First-principles data

SiI2OCH(CH3)2 adsorbed on Si-terminated C54-TiSi2(111); RPBE//rev-vdW-DF2 (remark: the same calculation in rev-vdW-DF2 missed its lab check); ΔE_form against gas-phase CH4, H2O, SiH4, HI and H2: 0.65 eV
copper dialuminide (CuAl2) (space group I4/mcm), C-O pair (interstitial C and interstitial O), θ structure, 96-site supercell, solute spacing 4.61 Å, coordination shells sharing no host atom, 4 Al around C, 4 Al around O; r2SCAN; relaxation volume change ΔV_rel on pairing: -0.3 Å3; largest shift in position of any host atom: 0.35 angstrom; q_Bader(C): -2.65 e; shortest C-Al interatomic distance: 1.94 angstrom; q_Bader(O): -1.83 e; shortest O-Al interatomic distance: 1.90 angstrom
alpha-Al2O3 (space group R-3c), C on Al's site next to interstitial H, charge -1, spin 1/2, about C1 symmetry, nucleus: Al with 6 O at 1.77 to 2.04 Å, 2.79 Å from the atom with the most spin; HSE06 (remark: this charge is never the stable one; the isotropic part lacks core polarization); smallest-magnitude principal value of the ²⁷Al hyperfine tensor: 24.6 MHz; intermediate-magnitude principal component of A(²⁷Al): 25.1 MHz; ²⁷Al principal hyperfine constant Aii (largest in magnitude): 31.1 MHz
HfO2 (amorphous, 6.7 surface OH per nm²), C atom (bonded to 2 H, C and I) of intact adsorbed EtI, adsorbate coverage of 0.84 per nm²; r2SCAN ΔSCF on r2SCAN+rVV10 geometries (remark: its lab check passed, but had no case like this; one small patch, and a learned potential made the glass); C 1s core-electron binding energy (CEBE) from the adsorbate-free substrate's vacuum level on a scale anchored to one measured line: 290.31 eV
gas-phase reaction PH2(tBu) → PH(tBu) + H; PBE0-D3(BJ); P-L bond length in the reactant (L = leaving ligand, bound through H): 1.422 angstrom; sum of Wiberg-Mayer bond orders to the leaving ligand: 0.98; relaxed stretching force constant of the bond being broken: 327 N/m; net Bader charge on the leaving group in the reactant: -0.52 e; electronic dissociation energy to unrelaxed fragments: 350 kJ mol⁻¹
carbon-depositing step CC(C)O* → CCO* + C* on the (110) face of molybdenum; RPBE//rev-vdW-DF2; Ea from the adsorbed reactant: 0.42 eV
Si(111), with one H on each top Si atom, etch step (*Si)SiBr3 + H2O(g) → *SiH + SiBr3(OH)(g) (H2O breaking the last Si-Si back bond), 1.15 nm² cell; transition-state theory on HSE06-D3(BJ)//r2SCAN+rVV10 (remark: r2SCAN+rVV10 missed its lab check on barriers); log10 of the reaction rate per free site in s⁻¹ from the gas phase at 1 Torr and 25 °C: -26.6; log10 of the reaction rate per free site in s⁻¹ from the gas phase at 1 Torr and 250 °C: -14.3; log10 of the reaction rate per free site in s⁻¹ from the gas phase at 1 Torr and 600 °C: -7.5; log₁₀ of the surface reaction rate constant k (s⁻¹) from the adsorbed state at 25 °C: -20.9; log₁₀ of the surface reaction rate constant k (s⁻¹) from the adsorbed state at 250 °C: -7.5
clean Ir(111), surface Ir atom (bonded to 9 Ir, and to Si of the adsorbate; 0.1 Å above the adsorbate-free surface's top heavy atom; one of 2 alike) beside the adsorbed product of the step SiMe3* → SiMe2* + Me* (earlier: SiMe3(NMe2) dissociates at its bond to NMe2), adsorbate coverage of 0.98 per nm²; r2SCAN on r2SCAN+rVV10 geometries (remark: the product may have lower forms); ground-state Bader charge of Ir: -0.47 e; Bader charge on Ir in the core-hole state, including the charge of the hole: -0.58 e
vapor-phase oxidative addition (OA) step PtCl2(CO) + H2 → PtH2Cl2(CO); CCSD(T)//ωB97X-D3(BJ) (remark: the same calculation in ωB97M-V missed its lab check on transition metals' reaction enthalpies; a species has a lower, rearranged form); ΔH of reaction at 298 K: -18.1 kJ mol⁻¹
Al–Gd co-doped polar o-phase ZrO2 (Pca2_1) with Al on 3.12% and Gd on 3.12% of cation sites, compensated by vacancies on 1.56% of O sites, zero stress, single Zr30AlGdO63 SQS, single domain, axis 1 ∥ long axis, axis 3 ∥ P (fluorite reference); LDA (remark: not checked against measurements); second-order elastic constant C44: 77 GPa; second-order elastic constant C55: 77 GPa; second-order elastic constant C66: 113 GPa
O-deficient, Er-doped monoclinic HfO2 (P21/c), 6.25% of cation sites holding Er and 1.56% of O sites empty for charge neutrality, stress-free, Hf30Er2O63 SQS supercell, one configuration; HSE06 (remark: not checked against measurements); shortest cell edge in the pseudocubic setting: 5.159 angstrom; intermediate pseudocubic lattice parameter: 5.184 angstrom; longest edge of the pseudocubic cell: 5.322 angstrom
initially bare GaAs(110) surface at HF coverage of 0.7 nm⁻², 1.35 nm² supercell; r2SCAN+rVV10; initial mean Bader charge of surface Ga later bonded to 1 added F: 0.68 e; mean Bader charge of surface Ga bonded to 1 added F, after modification: 1.14 e; mean interatomic distance, prior to modification, along the Ga–As back bonds that stay intact, for surface Ga binding 1 added F: 2.416 angstrom; final mean length of surviving Ga–As back bonds at surface Ga coordinated by 1 added F: 2.468 angstrom
a-HfO2 on a-Al2O3, Hf atom (bonded to 7 O at 1.99 to 2.62 Å; 0.3 Å into the amorphous HfO2 from the interface) in a stack; PBEsol ΔSCF on HSE06 geometries (remark: atoms' shifts narrowly missed their lab check; one small model of the interface; the frozen core made Hf's shifts 21% too large in test molecules); Hf 4f core-level shift with respect to the mean binding energy in the a-HfO2 interior: 0.56 eV; Hf 4f BE shift due to initial-state effects, relative to the average BE inside the a-HfO2 layer: 0.46 eV; Hf 4f binding-energy shift due to final-state effects (reference: average line inside the amorphous HfO2 film): 0.10 eV
(10-10) surface of Ru; PBEsol; εd (surface-layer Ru, EF = 0): -1.56 eV
a-SiO2 with 1.4 free OH/nm², ligand transfer O* + PCl3 → O-PCl2* + Cl*, which hands Cl to a top Si atom (originally bonded to 4 O), 1.45 nm² supercell; transition-state theory on HSE06-D3(BJ)//r2SCAN+rVV10 (remark: not checked against measurements; one patch of a glass that a learned potential made; the site is in a strained three-membered ring; the surface is metastable, as it has a lower form); log10 of the reaction rate per free site (s⁻¹) from the gas at 1 Torr and 150 °C: -11.7; log10 of the reaction rate per free site (s⁻¹) from the gas at 1 Torr and 250 °C: -9.4; log10 of the reaction rate per free site (s⁻¹) from the gas at 1 Torr and 350 °C: -7.7; log10 k (k in s⁻¹) at 150 °C, starting from the adsorbed state: -6.5; log10 k (k in s⁻¹) at 250 °C, starting from the adsorbed state: -3.0; log10 k (k in s⁻¹) at 350 °C, starting from the adsorbed state: -0.7
β-silicon nitride (space group P63/m), O–H defect pair (O_{i}–H_{i}), charge +1, C1 symmetry, atom: the defect's H, with 1 O as neighbours; r2SCAN; maximum eigenvalue of the atom's 3×3 on-site Hessian block (all other atoms frozen): 42.2 eV/Å²; intermediate principal value of the onsite force-constant tensor Φii (all other atoms clamped): 6.05 eV/Å²; on-site force constant along the softest direction (all other atoms fixed): 1.01 eV/Å²; decrease in harmonic zero-point energy on replacing hydrogen with deuterium: 91 meV